Calculated properties

Ba- and W-codoped o-Hf0.5Zr0.5O2 (Pca2₁), Ba at 6.25% and W at 6.25% of the cation sublattice, zero stress, single Hf14Zr14Ba2W2O64 SQS, single domain, axis 1 ∥ long axis, axis 3 ∥ P (fluorite reference) by DFT-r2SCAN (remark: not checked against measurements) -> piezoelectric constant d33,f of a clamped film (along c) -6.91 pm/V